[DFT (r2SCAN)] GaNbRh (P-6m2): real part ε_1 of the complex permittivity for 633 nm light = 12, imaginary part of the dielectric constant at a wavelength of 633 nm = 32
[DFT (r2SCAN)] ZrTi6Bi6 (P6/mmm): 400–700 nm absorption cross section per volume of a sphere in water in the small-particle limit = 12 μm²/μm³, 700–1350 nm absorption cross section per volume of a sphere in water in the small-particle limit = 4.8 μm²/μm³
[DFT (r2SCAN)] Ge6V2W (C222): occupation n_3d per V atom = 4.1, normalized first moment of the occupied V 3d projected density of states about E_F = -1.78 eV, occupation n_5d per W atom = 5.3, normalized first moment of the occupied W 5d projected density of states about E_F = -2.93 eV, occupation n_4s per Ge atom = 1.4, normalized first moment of the occupied Ge 4s projected density of states about E_F = -9.03 eV
[DFT (r2SCAN)] LaSc2Pd4Al (R-3m): 400–700 nm absorption cross section per volume of a sphere in water in the small-particle limit = 24 μm²/μm³, 700–1350 nm absorption cross section per volume of a sphere in water in the small-particle limit = 4.4 μm²/μm³
[DFT (r2SCAN)] AgCu6Pd (P4/mmm): shear modulus = 56.0 GPa, elastic modulus = 150 GPa, transverse contraction ratio = 0.34, density = 9.78 g/cm³, bulk modulus −V(∂P/∂V) = 155 GPa, elastic anisotropy (universal index) = 1.3
[DFT (r2SCAN)] CDy5Ge3 (P63/mcm): product of resistivity and electron mean free path along the least favourable axis = 69.2 ×10⁻¹⁶ Ω m²
[DFT (r2SCAN)] Ba5Bi5O13 (C2): electron m* at 8° relative to [101] = 0.43 m0, b-axis electron effective mass = 1.1 m0, effective mass m_n* for electrons 22° away from the a axis = 4.2 m0
[r2SCAN shifted to the HSE06 gap] Cs2Rb3UO6 (C2/m): calculated optical absorption onset relative to E_g = 0.05 eV, direct optical absorption onset E_onset at 10 μm⁻¹ = 0.98 eV, direct absorption coefficient at 589 nm = 1.9 per μm, photovoltaic efficiency limit of a 0.5 μm film from direct optical transitions = 19.0 %
[DFT (r2SCAN)] KO9S2V (P212121): average atomic basin volume of potassium from Bader analysis = 21.0 Å^3, average atomic basin volume of vanadium from Bader analysis = 6.6 Å^3, average atomic basin volume of sulfur from Bader analysis = 3.6 Å^3, average atomic basin volume of oxygen from Bader analysis = 15.8 Å^3
[r2SCAN+rVV10] Ba4SiP4 (P-43n): 11 component of the elastic stiffness tensor in Voigt notation = 89.1 GPa, 12 component of the elastic stiffness tensor in Voigt notation = 23.5 GPa, 44 component of the elastic stiffness tensor in Voigt notation = 18.1 GPa
[r2SCAN+rVV10] Ag2BaSSe (I4cm): zz component of the Se electric-field-gradient tensor in its principal axis system = 15.3 ×10²¹ V/m², EFG asymmetry parameter η at the Se site = 0.68, zz component of the S electric-field-gradient tensor in its principal axis system = -8.85 ×10²¹ V/m², EFG asymmetry parameter η at the S site = 0.00, magnitude of the S quadrupole coupling constant = 14.8 MHz, highest nuclear quadrupole resonance frequency of sulfur = 7.42 MHz
[hybrid DFT (HSE06)] AgMo3O14P2 (P21/m): calculated E_g (direct) = 2.35 eV